vdW-DF predicts that Li$_{8}$Ge$_{2}$SO$_{7}$ (Pm) has a formation energy per atom of -1.95 eV/atom. PBE+D4 gives In$_{2}$AlGaO$_{6}$ (R3) (remark: doubtful: it includes the strain energy of another functional's geometry) a formation energy referenced to the R32 phases of InAlO$_{3}$ and InGaO$_{3}$ of -1.809 meV atom⁻¹.